The reaction HfCp(NMe2)3 → C11H22HfN3* + H* (by C-H scission; HfCp(NMe2)3 = (cyclopentadienyl)tris(dimethylamido)hafnium) at a full inhibitor layer of (dimethylamino)trimethylsilane (bound by SiMe3(NMe2) → SiC5H14N* + ½ H2; 1.9 per nm²), less one molecule per cell, on clean Ru(0001) surface (1.57 nm² periodic slab model) was studied in r²SCAN+rVV10 (remark: not checked against measurements), where its transition-state energy (relative to the separated reactants) equals -1.85 eV, its activation barrier (from the adsorbed state) equals 0.44 eV, its shift of the transition-state energy by the inhibitor (inhibited less uninhibited surface, each at its best site) equals 1.20 eV and its reaction energy (from the separated reactants to the adsorbed products) equals -2.82 eV.
Within r²SCAN+rVV10, substitutional vanadium at the Zr site in free-standing monolayer 1T-ZrSe₂ (remark: depends on the cell's size; the carrier is lower when delocalised; such values missed their lab check) is found to have a transition level above valence band (+2/+1) of -0.66 eV, a transition level below conduction band (+2/+1) of 1.50 eV, a transition level relative to the vacuum level (+2/+1) of -6.65 eV, a transition level above valence band (+1/0) of -0.25 eV, a transition level below conduction band (+1/0) of 1.09 eV and a transition level relative to the vacuum level (+1/0) of -6.24 eV.
GaMe3 adsorbed on a free monolayer of WSe2 (not dissociated, surface concentration 0.66E14 cm-2) was studied in r²SCAN+rVV10, where its shortest nonbonded distance from adsorbate Ga to surface Se equals 3.12 Å.
Within r²SCAN-D4//ωB97X-D3(BJ), the gas-phase dissociative ionization e⁻ + AlMe(SH) → AlMe⁺ + SH + 2 e⁻ (remark: not checked against measurements) is found to have a thermochemical threshold energy at 0 K of 10.41 eV.
Within B3LYP-D4/C-PCM, the fifth intermediate in the aqueous cleavage of the Si-N bond of Si(NHSiH3)(NH2)2-NHSiH3 (a cluster model of silicon nitride) by water (helped by H3PO4) (3 further explicit waters, etchant at 1 mol/L, associative path; at this point: adduct) is found to have a Si-N distance (bond to the leaving group) of 2.012 Å, a Si-O distance (new bond) of 1.650 Å and an angle between the new bond and the bond to the leaving group of 91 degrees.
An O atom (bonded to 4 In; 3.84 Å from the defect) at an O vacancy (charge +2; the missing O was bonded to 3 In and 1 Zn; nearest metals Zn at 1.9 Å, In at 2.3 Å, In at 2.6 Å, In at 2.7 Å and In at 3.2 Å) in indium zinc oxide (amorphous, 2 In per 1 Zn) was studied in HSE06 on r²SCAN geometries (remark: such values missed their lab check; a learned potential made the glass), where its quadrupole coupling C_Q of ¹⁷O equals -1.79 MHz.
Within PBEsol on r²SCAN+rVV10 geometries, an isolated slab with 8 metal-atom layers built from bulk P21/c ZrO₂ in the (110) orientation (5 H₂O adsorbed on each surface per 39 Å² cell) (remark: not checked against measurements; some molecules are loosely bound and turn easily; sensitive to the arrangement of H) is found to have a magnitude of the difference between its faces' vacuum levels of 0.00 eV.
Within HSE06 on r²SCAN+rVV10 geometries, scandium-doped monoclinic HfO₂, S.G. P21/c, 6.25% cation-site doping, O-site vacancies 1.56% compensating and 3.12% uncompensated (cell and ions relaxed to zero stress, single Hf₃₀Sc₂O₆₁ SQS cell) (remark: not checked against measurements) is found to have a highest filled level relative to the polar Pca21 phase's (aligned at the anions) of 0.67 eV and a lowest empty level relative to the polar Pca21 phase's (aligned at the anions) of 0.15 eV.
gaseous CrF5 (name: chromium pentafluoride) was studied in PBE0-D3(BJ)//ωB97X-D3(BJ) (remark: not checked against measurements), where its vertical ionization energy equals 12.98 eV, its vertical electron affinity equals 5.01 eV, its adiabatic electron affinity equals 5.48 eV and its anion vertical detachment energy equals 5.94 eV.
Within r²SCAN on r²SCAN+rVV10 geometries, an isolated slab with 6 metal-atom layers built from bulk P21/c HfO₂ in the (1̄11) orientation (neodymium doping in the second cation plane, 2 Nd in place of Hf plus 1 O vacancy per 44 Å², bare surfaces) (remark: the same calculation in r2SCAN+rVV10 missed its lab check) is found to have a segregation energy from the film's middle (negative if favorable) of -0.327 eV per Nd.
Within rev-vdW-DF2, an adlayer of CH3O on Ru/Si-terminated CsCl-type RuSi(110) (0.97 nm² cell) (remark: not checked against measurements) is found to have a mean formation energy per adsorbate (1.0 per nm², against CH4(g), H2O(g) and H2(g)) of 0.63 eV, a mean formation energy per adsorbate (2.1 per nm², against CH4(g), H2O(g) and H2(g)) of 0.60 eV, a mean formation energy per adsorbate (4.1 per nm², against CH4(g), H2O(g) and H2(g)) of 0.62 eV, a mean formation energy per adsorbate (5.1 per nm², against CH4(g), H2O(g) and H2(g)) of 0.64 eV, a mean formation energy per adsorbate (6.2 per nm², against CH4(g), H2O(g) and H2(g)) of 0.63 eV and a mean formation energy per adsorbate (8.2 per nm², against CH4(g), H2O(g) and H2(g)) of 0.69 eV.
An In atom (bonded to 5 O; 2.64 Å from the defect) at interstitial H (charge +1; as a hydroxyl; nearest metals Zn at 2.4 Å, Zn at 2.4 Å, In at 2.6 Å, Zn at 2.8 Å and Zn at 2.9 Å) in amorphous indium gallium zinc oxide with an atomic ratio of In:Ga:Zn = 3:1:1 was studied in r2SCAN (remark: such values missed their lab check, which had only other elements; a learned potential made the glass), where its quadrupole coupling C_Q of ¹¹⁵In equals -149 MHz and its field-gradient asymmetry η equals 0.60.
Within harmonic transition-state theory on rev-vdW-DF2, the reaction SiO* → O* + Si* on Al-terminated RuAl(100) (remark: this method missed its lab check on barriers) is found to have a log10 of the forward rate constant in s⁻¹ (200 °C) of 2.7, a log10 of the forward rate constant in s⁻¹ (300 °C) of 4.5, a log10 of the forward rate constant in s⁻¹ (400 °C) of 5.7, a log10 of the backward rate constant in s⁻¹ (300 °C, per site at unit coverages) of 5.2 and a log10 of the reaction probability per collision from the gas (300 °C) of 0.0.
*RhCl(CO)₂ + *Si → *Rh(CO)₂ + *SiCl on Rh(211) was studied in r²SCAN+rVV10//rev-vdW-DF2 (remark: this method puts whole depositions too far uphill; the slab's lower magnetic state isn't used), where its reaction energy (each species adsorbed separately) equals -0.14 eV.
Within HSE06+rVV10 on r²SCAN+rVV10 geometries, one Ru atom on free-standing pristine monolayer 1T-PtS2 (where it lands, in a periodic sheet of 48 atoms) is found to have a highest filled level relative to the vacuum (on the atom's side) of -5.70 eV and a lowest empty level relative to the vacuum (on the atom's side) of -4.50 eV.
An O atom (bonded to 1 In, 1 Ga and 2 Zn; 2.56 Å from the defect) at an O vacancy (charge +2; the missing O was bonded to 2 Ga and 2 Zn; nearest metals Zn at 1.8 Å, Zn at 2.5 Å, Ga at 2.5 Å, Ga at 2.6 Å and Zn at 3.5 Å) in reduced-density amorphous InGaZnO₄ (ρ = 5.24 g cm⁻³) was studied in r2SCAN (remark: not checked against measurements; a learned potential made the glass; includes a lasting rearrangement of the glass; without the cell's charged background, about 0.2 eV higher per unit of positive charge; with the core hole its sign may differ), where its initial-state O 1s binding-energy shift (relative to its element's mean in the defect-free film) equals 0.13 eV and its initial-state O 1s binding-energy shift (relative to the same atom without the defect) equals 0.23 eV.
CF₃C(O)CC(O)CF₂O(a) → CF₃C(O)CC(O)CFO(a) + F(a) on the Cu(111) facet was studied in harmonic transition-state theory on r²SCAN+rVV10//rev-vdW-DF2 (remark: the same calculation in rev-vdW-DF2 missed its lab check on barriers), where its log10 of the forward rate constant in s⁻¹ (200 °C) equals 10.5, its log10 of the forward rate constant in s⁻¹ (300 °C) equals 10.9, its log10 of the forward rate constant in s⁻¹ (400 °C) equals 11.2 and its log10 of the backward rate constant in s⁻¹ (300 °C, per site at unit coverages) equals 5.5.
the reaction Co(CO)(NO)* → Co(NO)* + CO* on Al/Co-terminated CoAl(110) was studied in r²SCAN+rVV10//rev-vdW-DF2 (remark: this method puts whole depositions too far uphill; the energy of spin polarization is rev-vdW-DF2's; the slab's lower magnetic state isn't used), where its reaction energy (each species adsorbed separately) equals 0.09 eV.
Rh_Ni in NiSi(111) (Ni/Si-terminated, site depth 1.7 Å) (c > a > b cell setting) was studied in rev-vdW-DF2, where its height of Rh above the clean surface's top atoms equals -1.55 Å, its displacement of Rh from the lattice site equals 0.14 Å, its distance from Rh to the nearest Si equals 2.34 Å, its distance from Rh to the nearest Ni equals 2.70 Å, its Bader charge of Rh equals -1.10 e and its largest displacement of a host atom equals 0.25 Å.
The recoil ejection of SiCl from the surface of H-terminated Si(111) (initially one H per surface Si) with 7.8 H atoms per nm² replaced by Cl (SiCl with 3 Si-Si bonds to the surface given 8.435 eV of translational energy straight out along the normal, its Si starting 2.06 Å under the highest atom, single run in a 1.15 nm² cell at 0 K) was studied in r²SCAN molecular dynamics, where its largest displacement in the slab (as the SiCl comes clear) equals 0.15 Å.
an HEtCp molecule adsorbed on the (111) surface of nickel (EtCpH: 1-ethylcyclopentadiene) was studied in r²SCAN+rVV10//rev-vdW-DF2 (remark: the same calculation in rev-vdW-DF2 missed its lab check), where its adsorption energy (negative if bound) equals -1.96 eV and its formation energy (against CH4(g) and H2(g)) equals 6.06 eV.
Within PBE0-D3(BJ), gaseous MoO2(iPr-amd)2 (iPr-amd: N,N'-diisopropylacetamidinato) is found to have a dipole moment of 4.62 D, a HOMO energy of -5.95 eV, a calculated HOMO-LUMO gap of 4.56 eV, a zero-point energy of 1304.1 kJ/mol, a standard entropy at 298 K of 768 J/(mol K) and a harmonic wavenumber of the strongest infrared band of 1658 cm-1.
HCO(a) → CH(a) + O(a) on the Pt(111) facet was studied in harmonic transition-state theory on rev-vdW-DF2 (remark: this method missed its lab check on barriers), where its log10 of the forward rate constant in s⁻¹ (200 °C) equals -9.0, its log10 of the forward rate constant in s⁻¹ (300 °C) equals -5.5, its log10 of the forward rate constant in s⁻¹ (400 °C) equals -3.0 and its log10 of the backward rate constant in s⁻¹ (300 °C, per site at unit coverages) equals -1.5.
Within ωB97M-V//r²SCAN+rVV10, the reaction SiH4(g) + H* → SiH3* + H2(g) (exchange with a surface group; the molecule's Si atom gives one of its own H atoms to the leaving group, and takes the surface's) at a surface In atom on InN(0001) surface with hydrogen adatoms (3/4 ML H, 1.30 nm² supercell) (remark: not checked against measurements) is found to have an adsorption energy before reaction (negative if bound) of -0.55 eV, a reaction energy (from the separated reactants to the separated products) of -0.32 eV, a reaction energy (from the separated reactants to the adsorbed products, before desorption) of -0.54 eV and a desorption energy of the gaseous product of 0.22 eV.